First-principles data

| crystal | case | method | remark | quadrupole coupling C_Q of ¹⁷O [MHz] | field-gradient asymmetry η |
|---|---|---|---|---|---|
| amorphous InGaZnO₄ | O atom (bonded to 1 In and 2 Ga; 3.97 Å from the defect) at an O vacancy holding one H (charge -1; as H on metal; the missing O was bonded to 3 In and 1 Zn; nearest metals Zn at 1.7 Å, In at 2.0 Å, In at 2.3 Å, In at 2.3 Å and Zn at 3.0 Å) | DFT-r2SCAN | such values missed their lab check; a learned potential made the glass; it may ionize in a larger cell; metals trap two of the electrons, and in HSE06 such forms are almost never as stable as charge +1 | 3.84 | 0.64 |